Calculated properties

HISS predicts that hydrogen interstitial (H_i) in low-density amorphous InGaZnO4, density 4.75 g/cc (168-atom sample no. 1, Fermi level at the conduction band minimum, against ½H2) (remark: a learned potential made the glass; the activation energy is too high, to judge by measurements) has a formation energy of the most stable site plus percolation barrier for migration, charge +1 of 0.80 eV.

HSE06 (relaxed in HSE06) predicts that amorphous indium gallium zinc oxide (In:Ga:Zn = 2:2:1 in atomic ratio) with interstitial hydrogen (168-atom sample no. 8, Fermi level at the conduction band minimum, against ½H2) (remark: a learned potential made the glass; the activation energy is too high, to judge by measurements) has a formation energy of the most stable site plus percolation barrier for migration, charge +1 of 0.41 eV.

HSE06 gives O-site vacancy in amorphous quaternary In–Ga–Zn–O, In:Ga:Zn = 2:3:1 (174-atom sample no. 2, Fermi level at the conduction band minimum, against ½O2) (remark: a learned potential made the glass; not checked against measurements; corrected for the glass's own relaxation) a formation energy of the most stable site plus percolation barrier for migration, charge +2 of 3.65 eV.

HISS gives O-site vacancy in amorphous quaternary In–Ga–Zn–O, In:Ga:Zn = 2:1:2 (161-atom sample no. 6, Fermi level at the conduction band minimum, against ½O2) (remark: a learned potential made the glass; not checked against measurements; the highest saddle's energy is only estimated; corrected for the glass's own relaxation) a formation energy of the most stable site plus percolation barrier for migration, charge +2 of 4.33 eV.

HISS predicts that hydrogen interstitial in a-Ga2O3 (180-atom sample no. 7, Fermi level at the conduction band minimum, against ½H2) (remark: a learned potential made the glass; the activation energy is too high, to judge by measurements) has a formation energy of the most stable site plus percolation barrier for migration, charge +1 of 1.57 eV.

DD-PBE0 gives H_i defect in amorphous In-Ga oxide, cation ratio In:Ga = 1:2 (180-atom sample no. 8, Fermi level at the conduction band minimum, against ½H2) (remark: a learned potential made the glass; the activation energy is too high, to judge by measurements) a formation energy of the most stable site plus percolation barrier for migration, charge +1 of 1.16 eV.

DD-PBE0 gives amorphous indium gallium zinc oxide (In:Ga:Zn = 3:2:1 in atomic ratio) with interstitial hydrogen (174-atom sample no. 3, Fermi level at the conduction band minimum, against ½H2) (remark: a learned potential made the glass; the activation energy is too high, to judge by measurements) a formation energy of the most stable site plus percolation barrier for migration, charge +1 of 0.59 eV.

HISS gives missing oxygen atom in amorphous In-Ga oxide with an In-to-Ga atomic ratio of 1:1 (mean over samples, Fermi level at the conduction band minimum, against ½O2) (remark: a learned potential made the glass; not checked against measurements) a formation energy of the most stable site plus percolation barrier for migration, charge +2 of 4.47 eV.